Simulation summary

[PBEsol + a Boltzmann size-effect model] alpha-WB in I41/amd, tetragonal, single-crystalline, specularity parameter p = 0, average over crystal orientations (remark: not checked against measurements; its bulk resistivity comes from a calculation that missed its lab check): square-wire resistivity at 295 K (5 nm wide) = 36.7 μΩ cm, square-wire resistivity at 295 K (10 nm wide) = 25.8 μΩ cm, square-wire resistivity at 295 K (20 nm wide) = 20.4 μΩ cm, square-wire resistivity at 295 K (50 nm wide) = 17.3 μΩ cm
[r²SCAN + a Boltzmann size-effect model] orthorhombic MoCo2B4 in Immm, orthorhombic, (011) surface orientation, in-plane transport direction orthogonal to [100], no grain boundaries, purely diffuse surface scattering (remark: not checked against measurements; its bulk resistivity comes from a calculation that missed its lab check): square-wire resistivity at 295 K (5 nm wide) = 61.6 μΩ cm, square-wire resistivity at 295 K (10 nm wide) = 38.5 μΩ cm, square-wire resistivity at 295 K (20 nm wide) = 26.6 μΩ cm